Calculated properties

C substituting for O paired with Ta substituting for Hf (C_{O}–Ta_{Hf}) in m-HfO₂ (charge +2, at a 3-fold site of O, C1 symmetry, local vibrational mode: the only one, mainly a stretch of O-C) was studied in DFT-r2SCAN (remark: its lab check passed, but had no case like this), where its harmonic vibrational frequency shift on substituting ¹³C for the defect's ¹²C equals -23.7 cm⁻¹ and its change in harmonic vibrational frequency on ¹⁸O labelling of one ¹⁶O lying 1.45 Å from the C of the defect equals -12.3 cm⁻¹. Within RPBE on r2SCAN geometries, interstitial Ir in amorphous Mo₂C (largest-void insertion with ionic relaxation, mean of the per-site values) (remark: not checked against measurements; a learned potential made the glass) is found to have a formation energy in the Ir-rich limit (bulk Ir reference) of 0.81 eV. SiH₂* on Ni/Si-terminated NiSi(111) was studied in rev-vdW-DF2, where its shortest bond from adsorbate Si to surface Si equals 2.37 angstrom and its intramolecular Si–H bond length of the adsorbed species equals 1.50 angstrom. H_i in an amorphous-HfO₂ stack bounded by W(110) electrodes, with 6.2 more O atoms per nm² (7.9 Å from the outermost electrode plane at interface 1, in a-HfO₂, 8.8×10¹³ cm⁻²) was studied in LAK (remark: one site in one model; includes a wider rearrangement of the stack; only one void was searched; not checked against measurements), where its defect formation energy for electrons exchanged with the electrode Fermi level, with respect to H₂ molecules equals -0.36 eV. the F impurity at a coherent Ir(111)–Ru(0001) interface (0.77 nm² of interface per solute atom, supercell with 1:1 surface cells, rotation angle 0°, in-plane strains in Ru of 0.5% and 0.5%) was studied in RPBE (remark: the same calculation in r2SCAN missed its lab check; an idealized interface, with no sites tried inside the Ru; the conductor would break within itself first), where its free-surface minus interface segregation energy per solute atom (Rice-Wang, negative = embrittling), with the solute on the Ru fracture surface equals -4.57 eV. a Si dangling bond (backed by two N and one O) with added OH near the interface of Si4O5N2 on Si(001) (z = 1.9 Å into amorphous Si₄O₅N₂, with z = 0 at interface 1) was studied in HISS (remark: one site in one model; shallow levels aren't counted; a lower structure may be missing), where its stable charge q for E_V ≤ E_F ≤ E_C of Si equals 0.00 e. the reaction AlH(N(CH3)2)* → AlH* + N(CH3)2* on Al-terminated γ-TiAl(110) was studied in r2SCAN+rVV10//rev-vdW-DF2 (remark: the same calculation in rev-vdW-DF2 missed its lab check; the slab's lower magnetic state isn't used), where its activation energy from the adsorbed reactant equals 0.83 eV. Within DFT-HSE06, V_O with added F near the a-Al₂O₃/a-InGaZnO₄ interface (z = 2.5 Å into amorphous InGaZnO₄, with z = 0 at interface 2) (remark: one site in one model; a nearby site is lower; a lower state of another sort isn't counted; a lower structure may be missing; not checked against measurements) is found to have an energy required to remove the F atom to a free atom, with the Fermi level at the VBM of amorphous InGaZnO₄ of 2.65 eV and an E_bind of F (isolated-atom reference, positive = stable against loss of the atom), E_F at mid-gap of amorphous InGaZnO₄ of 3.96 eV. a single gas-phase pair of neutral Cd and W atoms (lowest-lying state found, measured from the free-atom dissociation limit) was studied in scalar-relativistic ωB97M-V (remark: not checked against measurements), where its interatomic potential energy U(r) at r = 0.4 Å equals 7928.9 eV, its interatomic potential energy U(r) at r = 0.45 Å equals 5470.0 eV, its interatomic potential energy U(r) at r = 0.5 Å equals 3875.5 eV, its interatomic potential energy U(r) at r = 0.6 Å equals 2100.7 eV, its interatomic potential energy U(r) at r = 0.7 Å equals 1203.5 eV and its interatomic potential energy U(r) at r = 0.8 Å equals 704.6 eV. the gas-phase dissociative ionization e⁻ + Mo(NtBu)2(NH2) → Mo(NtBu)(NH2)⁺ + NtBu + 2 e⁻ was studied in ωB97M-V//ωB97X-D3(BJ) (remark: not checked against measurements), where its thermochemical threshold at 0 K equals 11.23 eV. Within DFT-r2SCAN, an O atom (neighbours Ga at 1.81 Å (which has 4 O), In at 2.07 Å (5 O), In at 2.11 Å (5 O); 3.23 Å from the defect) at an O vacancy (charge +1; the missing O was bonded to 2 In and 1 Ga; nearest metals In at 1.9 Å, In at 2.0 Å, Ga at 2.6 Å, Ga at 2.7 Å and In at 3.5 Å) in amorphous InGaZnO4 (remark: a learned potential made the glass) is found to have a s-projected atomic spin population (PAW sphere) of 0.004 electrons and a n_p↑ − n_p↓ within the atomic PAW sphere of 0.054 electrons. Within B2GP-PLYP-D3(BJ)//ωB97X-D3(BJ), the gas-phase ion-pair formation e⁻ + TaO(OH)3 → TaO(OH)2⁺ + OH⁻ + e⁻ (remark: not checked against measurements) is found to have a thermochemical threshold at 0 K of 11.48 eV. Within r2SCAN+rVV10, a C atom (in C2H6N; bonded to 3 H and N; one of 2 alike) of reacted ZrCp(NMe2)3 (split into C9H17N2Zr (on Ir) and C2H6N (on Ir)) on clean (111) surface of iridium (0.98 nm⁻² coverage) (remark: other products may be lower) is found to have a C-H bond length (min) of 1.09 angstrom, a length of the longest carbon–hydrogen bond of 1.11 angstrom, a d(C–N) of 1.44 angstrom and a height h above the top non-H atom of the adsorbate-free slab of 2.9 angstrom. the BF/Rh(111) adsorption system was studied in optB88-vdW//rev-vdW-DF2 (remark: the same calculation in rev-vdW-DF2 missed its lab check), where its formation energy relative to BH₃(g), HF(g) and H₂(g) equals -3.12 eV. Within r2SCAN+rVV10, the band of the C-C stretch of CH bonded to two C and Hf (the higher in wavenumber of 2 such; 2 modes per cell) at the reacting site after the step O-Hf(C5H5)(NMe2)2* → O-HfH(C5H5)(NMe2)* + MeN=CH2 (earlier: HfCp(NMe2)3 binds at O-H and loses NMe2 as HNMe2) on (101) surface of α-cristobalite SiO₂ with 4.9 Q³ silanols/nm² (simulation cell of 1.6 nm²) (remark: such values missed their lab check in r2SCAN+rVV10; the product may have lower forms) is found to have a harmonic wave number of the lowest-energy mode in the band of 1388 cm⁻¹ and a maximum harmonic wavenumber among the band's modes of 1395 cm⁻¹. Within DD-PBE0, the V_O-2H complex in a-Ga₂O₃ (remark: a learned potential made the glass; not checked against measurements) is found to have a H₂ formation barrier standard deviation over sites (lowest single hop from two metal-bound H, defect charge 0) of 0.24 eV, a standard deviation over sites of the lowest single-hop migration barrier for H moving between metal atoms, charge state 0 of 0.34 eV and a SD across sites of the lowest single-hop E_a (2 M–H → M–H + OH, charge state 0) of 0.36 eV.